HSE06-D3(BJ)//r2SCAN+rVV10 gives the etch step HCl(g) → Cl (on 2 In) + H (on 1 O) (HCl splitting its H-Cl bond, starting over In and O) on adsorbate-free bixbyite In2O3(111) (1.78 nm² cell) a calculated gap between the highest occupied and lowest unoccupied levels of the thin slab before reaction, including surface states of 2.35 eV, a slab HOMO energy vs. vacuum before the reaction step of -7.22 eV, a vacuum-aligned LUMO level of the starting slab of -4.87 eV and a calculated E_g of the thin slab with adsorbed products, surface states included of 2.38 eV.
LDA on r2SCAN+rVV10 geometries gives a short-circuited SrRuO3/BaTiO3/SrRuO3 (001) capacitor with a tetragonal P4mm film and SrO-terminated electrodes (21 cation planes thick, ending in TiO2, cubic perovskite SrRuO3 strained to fit the film, abrupt single-domain model) (remark: not checked against measurements; a band edge may be pinned at the Fermi level) an electric field across the film thickness (negative when opposing the polarisation) of -1.9 MV/cm.
PBEsol ΔSCF on r2SCAN+rVV10 geometries predicts that a Ti atom (in Cl2Ti; bonded to 2 Cl, and to 4 W of the surface) of reacted TiCl4 (split into Cl2Ti (on W) and 2 × Cl (on W)) on uncovered (110) face of tungsten (coverage 0.88 per nm²) (remark: its lab check passed, but had no case like this; its calibration, in a metal, may not carry over; other products may be lower; less sure for a transition metal in a compound) has a Ti 2p3/2 binding energy (referenced to the Fermi level, calibrated to one measured line) of 454.12 eV.
DFT-r2SCAN predicts that Al-doped polar orthorhombic (Pca2_1) ZrO2 with Al on 6.25% of cation sites, compensating vacancies on 1.56% and uncompensated vacancies on 3.12% of the O sites (stress-free, one quasi-random Zr30Al2O61 cell, uniform polarization reversal with oxygen crossing the cation planes, through Pbcm) (remark: the same calculation in r2SCAN+rVV10 missed its lab check; real films switch at far lower fields) has a homogeneous-switching coercive field from the path's steepest slope, forward of 17.5 MV/cm and an intrinsic E_c from the steepest slope of the path (backward) of 13.3 MV/cm.
DFT-r2SCAN gives an additional O atom in a-Ta50N32O18 (in one cell, at the most stable site, with nearby atoms Ta 1.95, Ta 2.05, Ta 2.19, Ta 2.44 Å away) (remark: a learned potential made the glass) a Bader atomic charge q(O) of -1.27 e, an est. partial vol. of O of 5.6 Å³ and a greatest distance moved by a host atom (one of the tantalum atoms) of 0.54 angstrom.
r2SCAN-D4/SMD//B3LYP-D4 gives Si–H bond scission in Si(OH)3-H by F⁻(aq) (3 further explicit waters, etchant at 1 mol/L, associative path) (remark: this method missed its lab check; the change with temperature is unreliable) a log10 of the Eyring rate constant per bond (s⁻¹) at 80 °C and 1 M etchant of 2.9.
optB88-vdW//rev-vdW-DF2 gives NH3 adsorbed on Si-terminated t-MoSi2(112) (remark: the same calculation in rev-vdW-DF2 missed its lab check on binding energies) a harmonic-oscillator adsorption free energy at 10 Pa, 200 °C of 0.23 eV, a harmonic-oscillator adsorption free energy at 10 Pa, 300 °C of 0.45 eV and a harmonic-oscillator adsorption free energy at 10 Pa, 400 °C of 0.67 eV.
DFT-HSE06 predicts that Ru incorporated on the Zn sublattice in ZnO (in its lowest form at each charge) (remark: not checked against measurements) has a defect relaxation volume in charge state +2 at E_F = E_VBM of 10.2 Å³, an Ω_rel for q = +2 with E_F at the conduction-band minimum of 15.4 Å³, a linear strain dependence of the formation energy under in-plane biaxial tension on (001), defect charge +2, Fermi level pinned at the valence band edge of -161 meV/% and a dE_f/dε (uniaxial stress ∥ [100], tensile ε > 0, q = +2, E_F = E_VBM) of -45 meV/%.